Task: estimate the PET-MAD-S 1.6 (machine-learned potential) result for TaIrGe (F-43m) (+2% biaxial strain in the (110) plane).
Answer: atomic volume 18.4 Å^3/atom

Task: estimate the r²SCAN-L result for CaZr2Ru2 (I4/mmm).
Answer: atomic volume 22.3 Å^3/atom

Task: estimate the OFR2 result for rhombohedral CsNaLiP (#160).
Answer: atomic volume 29.7 Å^3/atom

Task: estimate the DFT (PBEsol) result for triclinic BaAg₂GeSSe₃ (#1) (+2% [100] uniaxial strain).
Answer: atomic volume 25.3 Å^3/atom

Q: What does optB88-vdW give for orthorhombic Sr₂PdGa₃ (#25) (remark: doubtful: it relaxed to a cell whose proportions differ from the given one's by over 8%)?
A: The atomic volume is 24.9 Å^3/atom.

Task: estimate the optB86b-vdW result for tetragonal TiNbZn₆ (#123).
Answer: atomic volume 14.8 Å^3/atom

Task: estimate the r²SCANh+SOC result for Ca3Sn2PbTe6 (C2/m).
Answer: atomic volume 32.8 Å^3/atom

Task: estimate the r²SCAN+rVV10 result for cubic WPdNi₄ (#216).
Answer: atomic volume 11.7 Å^3/atom

Task: estimate the MACE-MPA-0 (machine-learned potential) result for tetragonal HfTiTe₄ (#119).
Answer: atomic volume 29.4 Å^3/atom

Q: What does DFT-LDA give for La2Te2S (R-3m)?
A: The atomic volume is 33.2 Å^3/atom.

Q: What does PET-MAD-S 1.6 (machine-learned potential) give for tetragonal SnSiP₂ (#122)?
A: The atomic volume is 21.6 Å^3/atom.

Q: What does HSE06 hybrid DFT give for tetragonal LaCo₂B₂ (#139) (at 6 GPa)?
A: The atomic volume is 12.5 Å^3/atom.